Computed values

1. barium bismuth zirconium oxide BaBi2ZrO6 in R-3, No. 148, at 3 GPa: r²SCAN ΔV/V_0 -4.293 %
2. TiS2 in P42/mnm, at 6 GPa: r²SCAN ΔV/V_0 -5.650 %
3. LaRu2SiAs in I4mm, No. 107, at 6 GPa: r²SCAN ΔV/V_0 -4.198 %
4. IrIn6 in P4/mmm, at 4 GPa: r²SCAN ΔV/V_0 -5.603 %
5. 1T-hafnium ditelluride in P-3m1, No. 164, at 1.5 GPa: r2SCAN+D3(BJ) ΔV/V_0 -5.096 %
6. SnGe4 in R3m, at 6 GPa: r²SCAN ΔV/V_0 -7.707 %
7. Ca4BiTe2Br in I4/mmm, at 0.5 GPa: HSE ΔV/V_0 -1.434 %
8. Pb2CdI6 in P-31m, at 6 GPa: HSE06+D3 ΔV/V_0 -21.49 %
9. CdIn2SiN4 in I-42m, No. 121, at 15 GPa: HSE ΔV/V_0 -7.448 %
10. manganese aluminum in P4/mmm, No. 123, at 10 GPa: GGA-PBEsol ΔV/V_0 -5.242 %
11. rubidium scandium oxide RbScO2 in P6_3/mmc, No. 194, at 6 GPa: HSE ΔV/V_0 -5.010 %
12. phosphorus in R-3m, No. 166, at 6 GPa: HSE06+D3 ΔV/V_0 -34.40 %
13. sodium peroxide in P6_3/mmc, No. 194, at 3 GPa: r²SCAN ΔV/V_0 -5.190 %
14. WCl6 in R-3, at 8 GPa: HSE06+D3 ΔV/V_0 -29.13 %
15. GaBAs2 in P-4m2, No. 115, at 6 GPa: r²SCAN ΔV/V_0 -5.290 %
16. Al2BPAs2 in P3m1, No. 156, at 6 GPa: r²SCAN ΔV/V_0 -5.903 %